Simulation summary

According to harmonic transition-state theory on r²SCAN+rVV10//rev-vdW-DF2, the reaction Ir(MeCp)(cod)* → Ir(cyclo[CCH2CH2CHCHCH2CH2CH])(MeCp)* + H* on Ir(211) precovered with 5.5 H per nm² (1.82 nm² cell, cod: 1,5-cyclooctadiene) (remark: the same calculation in rev-vdW-DF2 missed its lab check on clean surfaces' barriers; the barrier may be far too high, as the path may not begin at the reactant's lowest pose; any barrier to entering the layer is left out; may be too fast, as any rise to the separated fragments isn't counted) has a log10 of the reaction probability per collision from the gas (300 °C, if the layer doesn't block it) of 0.0.
At the harmonic transition-state theory on r²SCAN+rVV10//rev-vdW-DF2 level, the reaction Ru(acac)3* → Ru(acac)2* + acac* on Al-terminated RuAl(100) precovered with 1.9 CH3CH(CH2)CH3 per nm² (1.61 nm² cell, acac: acetylacetonate) (remark: the same calculation in rev-vdW-DF2 missed its lab check on clean surfaces' barriers; a lower path may have been missed; any barrier to entering the layer is left out; no saddle, and the path may rise further; may be too fast, as any rise to the separated fragments isn't counted) shows a log10 of the reaction probability per collision from the gas (300 °C, if the layer doesn't block it) of 0.0.
According to harmonic transition-state theory on optB88-vdW//rev-vdW-DF2, the decomposition of MoOCl₄* to MoOCl₃* + Cl* over silicon-terminated tetragonal MoSi₂(112) with preadsorbed iodine (5.6 atoms/nm²) (1.24 nm² cell) (remark: the same calculation in rev-vdW-DF2 missed its lab check on clean surfaces' barriers; the surface itself rearranges; the layer rearranges into a higher form than its reference, and a lower one may exist; the search may have missed a lower arrangement of the layer; any barrier to entering the layer is left out; may be too fast, as any rise to the separated fragments isn't counted) has a log10 of the reaction probability per collision from the gas (300 °C, if the layer doesn't block it) of 0.0.
According to harmonic transition-state theory on optB88-vdW//rev-vdW-DF2, the reaction Ru(cymene)(tmm)* → Ru(CH2C(CH)CH2)(cymene)* + H* on Ru(0001) precovered with 7.5 O per nm² (1.59 nm² cell, cymene: p-cymene, tmm: trimethylenemethane) (remark: the same calculation in rev-vdW-DF2 missed its lab check on clean surfaces' barriers; any barrier to entering the layer is left out; may be too fast, as any rise to the separated fragments isn't counted) has a log10 of the reaction probability per collision from the gas (300 °C, if the layer doesn't block it) of 0.0.
According to harmonic transition-state theory on r²SCAN+rVV10//rev-vdW-DF2, the elementary step H₂O₂* → OOH* + H* on O-covered Mo(110) with 10.7 preadsorbed O atoms per nm² (1.12 nm² cell) (remark: the same calculation in rev-vdW-DF2 missed its lab check on clean surfaces' barriers; the layer has a lower arrangement that the search missed; any barrier to entering the layer is left out; only an estimate, as no saddle converged) has a log10 of the reaction probability per collision from the gas (300 °C, if the layer doesn't block it) of -1.9.
At the harmonic transition-state theory on r²SCAN+rVV10//rev-vdW-DF2 level, the elementary step SiCl₄* → SiCl₃* + Cl* on the Cl-precovered (9.1 per nm²) Si-terminated NbSi₂(101̄2) surface (1.53 nm² cell) (remark: the same calculation in rev-vdW-DF2 missed its lab check on clean surfaces' barriers; the layer has a lower arrangement that the search missed; the barrier may be too high, as the path starts above the reactants' lowest state; the surface itself rearranges; counts from the reactant's rearranged layer; the top may be too high, as its layer is in a higher form than the reactant's; the search may have missed a lower arrangement of the layer; may include a further rebuilding of the surface; the barrier may be too low, as DFT didn't follow the whole path; may be too fast, as any rise to the separated fragments isn't counted) shows a log10 of the reaction probability per collision from the gas (300 °C, if the layer doesn't block it) of -20.3.
According to harmonic transition-state theory on rev-vdW-DF2, the reaction Cu(hfac)(cod)* → Cu(cyclo[CCH2CH2CHCHCH2CH2CH])(hfac)* + H* on Al-terminated θ-CuAl2(001) precovered with 3.8 CH3 per nm² (1.83 nm² cell, cod: 1,5-cyclooctadiene, hfac: hexafluoroacetylacetonate) (remark: this method missed its lab check on clean surfaces' barriers; the surface itself rearranges; the search may have missed a lower arrangement of the layer; the barrier may be too low, as DFT didn't follow the whole path; may be too fast, as any rise to the separated fragments isn't counted) has a log10 of the reaction probability per collision from the gas (300 °C, if the layer doesn't block it) of 0.0.
According to harmonic transition-state theory on optB88-vdW//rev-vdW-DF2, the elementary step RhCl(PF₃)₂* → Rh(PF₃)₂* + Cl* on B-covered Rh(211) with 11.2 preadsorbed B atoms per nm² (1.78 nm² cell) (remark: the same calculation in rev-vdW-DF2 missed its lab check on clean surfaces' barriers; the surface itself rearranges; only an estimate, as no saddle converged; may be too fast, as any rise to the separated fragments isn't counted) has a log10 of the reaction probability per collision from the gas (300 °C) of 0.0.
At the harmonic transition-state theory on optB88-vdW//rev-vdW-DF2 level, the reaction AlCl3* → AlCl2* + Cl* on Al-terminated γ-TiAl(110) precovered with 6.6 I per nm² (1.37 nm² cell) (remark: the same calculation in rev-vdW-DF2 missed its lab check on clean surfaces' barriers; the barrier may be far too high, as the path may not begin at the reactant's lowest pose; the surface itself rearranges; may include a further rebuilding of the surface; any barrier to entering the layer is left out; may be too fast, as any rise to the separated fragments isn't counted) shows a log10 of the reaction probability per collision from the gas (300 °C, if the layer doesn't block it) of -5.4.
According to harmonic transition-state theory on RPBE//rev-vdW-DF2, the reaction ScCp3* → Sc(cyclo[CCHCHCHCH])Cp2* + H* on Al/Sc-terminated Al3Sc(111) precovered with 3.4 C2H5 per nm² (2.03 nm² cell) (remark: the surface itself rearranges; the layer rearranges into a higher form than its reference, and a lower one may exist; any barrier to entering the layer is left out; may be too fast, as any rise to the separated fragments isn't counted) has a log10 of the reaction probability per collision from the gas (300 °C, if the layer doesn't block it) of -22.6.
At the harmonic transition-state theory on optB88-vdW//rev-vdW-DF2 level, the decomposition of AlCl₃* to AlCl₂* + Cl* over aluminum-terminated Al₃Ti(110) with preadsorbed bromine (8.6 atoms/nm²) (1.4 nm² cell) (remark: the same calculation in rev-vdW-DF2 missed its lab check on clean surfaces' barriers; the layer has a lower arrangement that the search missed; the surface itself rearranges; the layer rearranges into a higher form than its reference, and a lower one may exist; may include a further rebuilding of the surface; only an estimate, as no saddle converged; may be too fast, as any rise to the separated fragments isn't counted) shows a log10 of the reaction probability per collision from the gas (300 °C, if the layer doesn't block it) of -6.8.
According to harmonic transition-state theory on RPBE//rev-vdW-DF2, the reaction CO* → C* + O* on Si-terminated Mo3Si(110) precovered with 3.0 CO per nm² (1.35 nm² cell) (remark: any barrier to entering the layer is left out) has a log10 of the reaction probability per collision from the gas (300 °C, if the layer doesn't block it) of -11.2.
According to harmonic transition-state theory on rev-vdW-DF2, dissociation of adsorbed SiH₃N(CH₃)₂ into SiH₂N(CH₃)₂* and H* on Si-terminated TaSi₂(101̄2) bearing 3.9 N(CH₃)₂ per nm² (1.53 nm² cell) (remark: this method missed its lab check on clean surfaces' barriers; the layer rearranges into a higher form than its reference, and a lower one may exist; any barrier to entering the layer is left out; no saddle, as the path falls straight to the products; may be too fast, as any rise to the separated fragments isn't counted) has a log10 of the reaction probability per collision from the gas (300 °C, if the layer doesn't block it) of -2.7.
According to harmonic transition-state theory on rev-vdW-DF2, the reaction SiH3N(CH3)2* → N(CH3)2* + SiH3* on Si-terminated PtSi(011) (axes b < a < c) precovered with 3.8 PF3 per nm² (1.58 nm² cell) (remark: this method missed its lab check on clean surfaces' barriers; the barrier may be far too high, as the path may not begin at the reactant's lowest pose; counts from the reactant's rearranged layer; the top may be too high, as its layer is in a higher form than the reactant's; any barrier to entering the layer is left out; may be too fast, as any rise to the separated fragments isn't counted) has a log10 of the reaction probability per collision from the gas (300 °C, if the layer doesn't block it) of -4.9.
According to harmonic transition-state theory on rev-vdW-DF2, Ti(CH₃)Cl₃* dissociation to Ti(CH₃)Cl₂* + Cl* over H-precovered (17.6 nm⁻²), Si-terminated C54-TiSi₂(111) (1.36 nm² cell) (remark: this method missed its lab check on clean surfaces' barriers; the layer has a lower arrangement that the search missed; the barrier may be far too high, as the path may not begin at the reactant's lowest pose; the saddle has no imaginary mode on a rigid slab; the surface itself rearranges; the search may have missed a lower arrangement of the layer; may include a further rebuilding of the surface; may be too fast, as any rise to the separated fragments isn't counted) has a log10 of the reaction probability per collision from the gas (300 °C, if the layer doesn't block it) of -8.6.
At the harmonic transition-state theory on r²SCAN+rVV10//rev-vdW-DF2 level, the Al(CH₃)₂Cl* → Al(CH₃)Cl* + CH₃* step on a mixed Al/Co-terminated CoAl(110) slab carrying 3.3 co-adsorbed PF₃ per nm² (0.91 nm² cell) (remark: the same calculation in rev-vdW-DF2 missed its lab check on clean surfaces' barriers; the slab's lower magnetic state isn't used; may be too fast, as any rise to the separated fragments isn't counted) shows a log10 of the reaction probability per collision from the gas (300 °C, if the layer doesn't block it) of 0.0.
At the harmonic transition-state theory on RPBE//rev-vdW-DF2 level, the reaction NiCp(NO)* → Ni(cyclo[CCHCHCHCH])(NO)* + H* on Ni/Si-terminated NiSi(111) precovered with 2.6 N(CH3)2 per nm² (1.16 nm² cell) (remark: the layer rearranges into a higher form than its reference, and a lower one may exist; a lower path may have been missed; may be too fast, as any rise to the separated fragments isn't counted) shows a log10 of the reaction probability per collision from the gas (300 °C, if the layer doesn't block it) of -19.7.
At the harmonic transition-state theory on optB88-vdW//rev-vdW-DF2 level, dissociation of adsorbed SiH₃Cl into SiH₃* and Cl* on Si-terminated NiSi₂(111) bearing 5.2 CH₂CHCH₂ per nm² (1.15 nm² cell) (remark: the same calculation in rev-vdW-DF2 missed its lab check on clean surfaces' barriers; the layer has a lower arrangement that the search missed; the surface itself rearranges; the layer rearranges into a higher form than its reference, and a lower one may exist; the search may have missed a lower arrangement of the layer; only an estimate, as no saddle converged) shows a log10 of the reaction probability per collision from the gas (300 °C, if the layer doesn't block it) of -20.8.
At the harmonic transition-state theory on RPBE//rev-vdW-DF2 level, the elementary step CoH(PF₃)₄* → CoH(PF₃)₃* + PF₃* on CoSi(100) (Co/Si termination) precovered with 10.2 H per nm² (1.56 nm² cell) (remark: only an estimate, as no saddle converged; may be too fast, as any rise to the separated fragments isn't counted) shows a log10 of the reaction probability per collision from the gas (300 °C, if the layer doesn't block it) of -39.2.
At the harmonic transition-state theory on rev-vdW-DF2 level, the reaction Ni(CH2CHCH2)2* → Ni(CH2CHCH2)(CH2CHCH)* + H* on Al/Ni-terminated NiAl(110) precovered with 22.4 Ni per nm² (0.94 nm² cell) (remark: this method missed its lab check on clean surfaces' barriers; the surface itself rearranges; may be too fast, as any rise to the separated fragments isn't counted) shows a log10 of the reaction probability per collision from the gas (300 °C) of 0.0.
According to harmonic transition-state theory on optB88-vdW//rev-vdW-DF2, SiH₃CH₃(ads) → CH₃(ads) + SiH₃(ads) on CoSi₂(111) (Si termination, Co precoverage 5.4 nm⁻²) (1.12 nm² cell) (remark: the same calculation in rev-vdW-DF2 missed its lab check on clean surfaces' barriers; only an estimate, as no saddle converged) has a log10 of the reaction probability per collision from the gas (300 °C) of 0.0.
According to harmonic transition-state theory on optB88-vdW//rev-vdW-DF2, the reaction Rh(CH2CHCH2)(CO)2* → Rh(CH2CHCH2)(CO)* + CO* on Si-terminated MnP-type RhSi(011) (axes b < a < c) precovered with 7.6 CH3 per nm² (1.58 nm² cell) (remark: the same calculation in rev-vdW-DF2 missed its lab check on clean surfaces' barriers; the barrier may be far too high, as the path may not begin at the reactant's lowest pose; the layer rearranges into a higher form than its reference, and a lower one may exist; the search may have missed a lower arrangement of the layer; may be too fast, as any rise to the separated fragments isn't counted) has a log10 of the reaction probability per collision from the gas (300 °C, if the layer doesn't block it) of -10.2.